Simulation summary

| crystal | space group | functional | remark | ΔH_mix relative to Al2Cu (I4/mcm) and Al2Ir (I4/mcm) [meV/atom] |
|---|---|---|---|---|
| Al4CuIr | No. 97 | LDA | doubtful: the cell and its end members may not have kept one structure | -19.56 |